First-principles data

PdIn on α-Ga2O3(0001) was studied in r2SCAN meta-GGA, where its specific interfacial energy equals 0.99 J m⁻².
Within r²SCAN+rVV10 with HSE06 band edges, W(110) on YAlO3(100) (orthorhombic perovskite structure) is found to have an E_c − E_F at the interface of 3.05 eV.
a vertical SnS/CdPSe3 heterostructure of monolayers was studied in r²SCAN+rVV10, where its areal binding energy equals 15.30 meV/Å^2, its interfacial distance equals 3.445 Å and its interface dipole Δ equals 0.018 eV.
Within HSE06 hybrid DFT, interfacial Sn_Si in the C49-TiSi2(010)/Si(001) contact (1.69×10¹⁴ per cm²) (remark: an idealized interface; the same calculation in r2SCAN failed its lab check) is found to have a Schottky barrier height change for electrons relative to the clean interface of 0.12 eV.
the CdCN2(11-20)/LuNbO4(110) interface was studied in r²SCAN+rVV10, where its work of separation per unit area equals 0.93 J m⁻², its minimum atom–atom distance between film and substrate equals 2.21 Å and its interface dipole Δ equals 0.22 eV.
W in place of Mo at the interface of MoSi2(110) on Si(001) (1.12×10¹⁴ per cm²) was studied in r2SCAN meta-GGA (remark: an idealized interface; this method failed its lab check), where its Schottky barrier height for electrons equals 0.61 eV and its valence-band Schottky barrier equals 0.17 eV.
Within r²SCAN+rVV10, the LaZn5(10-10)/AlAs(110) interface (remark: this method failed a lab check: work of separation) is found to have a work of separation per unit area of 1.84 J m⁻².
Within r²SCAN+rVV10, P63/mmc MoSe2(0001) on F-43m AlSb(111)B is found to have a work of separation per unit area of 0.26 J m⁻², a minimum atom–atom distance between film and substrate of 3.71 Å and an interface dipole Δ of -0.13 eV.
P42/mnm RuO2(100) on Fm-3m NiSi2(110) was studied in r²SCAN+rVV10, where its work of separation per unit area equals 2.92 J m⁻², its minimum atom–atom distance between film and substrate equals 1.64 Å and its Φ(RuO2) − Φ(NiSi2) equals 1.08 eV.
Within r²SCAN+rVV10, the ZrN(100)/AgLaOS(001) interface (remark: this method failed a lab check: work of separation) is found to have a work of separation per unit area of 1.30 J m⁻².
the interface between crystalline HfTiN2 and amorphous HfO2 was studied in r2SCAN meta-GGA (remark: a learned potential made the glass), where its Φ_m,vac (separated metal slab) equals 2.597 eV and its unrelaxed W_ad equals 2.635 J m⁻².
Within r²SCAN+rVV10 with HSE06 band edges, the Ni3N(0001)/BP(110) interface (remark: this method failed a lab check: a barrier's change between two metals on one substrate) is found to have an E_c − E_F at the interface of 1.32 eV and an E_F − E_v at the interface of 0.63 eV.
Within r²SCAN+rVV10, the Si2N2O(110)/Ca3PN(110) interface is found to have a work of separation per unit area of 2.63 J m⁻², a minimum atom–atom distance between film and substrate of 1.67 Å and an interface dipole Δ of 2.46 eV.
the Zr(0001)/LaCu2(0001) interface was studied in r²SCAN+rVV10, where its work of separation per unit area equals 3.46 J m⁻², its minimum atom–atom distance between film and substrate equals 2.56 Å and its Φ(Zr) − Φ(LaCu2) equals 0.05 eV.
Within r2SCAN meta-GGA, Mo2C on Si(110) is found to have a specific interfacial energy of 1.05 J m⁻².
the CrN(100)/ScPO4(110) interface was studied in r²SCAN+rVV10, where its work of separation per unit area equals 0.88 J m⁻², its minimum atom–atom distance between film and substrate equals 2.12 Å and its interface dipole Δ equals -0.40 eV.